Calculated properties

LAK predicts that CaIrIn4 (Pmma) (r2SCAN structure, axes b < c < a) has a product ρλ of resistivity and mean free path (constant mean free path, along a) of 39.2 ×10⁻¹⁶ Ω m², a product ρλ of resistivity and mean free path (constant mean free path, along b) of 20.9 ×10⁻¹⁶ Ω m², a product ρλ of resistivity and mean free path (constant mean free path, along c) of 37.4 ×10⁻¹⁶ Ω m² and a product ρλ of resistivity and mean free path (constant mean free path, from the conductivity's mean over directions) of 30.0 ×10⁻¹⁶ Ω m². r²SCAN-D4//ωB97X-D3(BJ) gives the unimolecular decomposition of RuCl₃Br(g) to RuCl₂Br(g) and Cl(g) (remark: not checked against measurements; a ground state's spin is unsure) a bond dissociation energy at 0 K of 2.61 eV.